First-principles data

* amorphous InGaZnO$_4$ with a low mass density of 5.53 g cm⁻³, Ga atom (bonded to 4 O; 3.60 Å from the defect) at interstitial H (charge +1; as a hydroxyl; nearest metals In at 2.6 Å, In at 2.6 Å, In at 2.7 Å, Ga at 2.8 Å and Ga at 2.8 Å): r²SCAN (remark: not checked against measurements; a learned potential made the glass; includes a lasting rearrangement of the glass; without the cell's charged background, about 0.2 eV higher per unit of positive charge; with the core hole its sign may differ) Ga 1s binding energy shift in the initial-state approximation, relative to the Ga mean in the pristine film 0.29 eV, initial-state Ga 1s core-level binding energy shift relative to the same atom in the defect-free structure 0.20 eV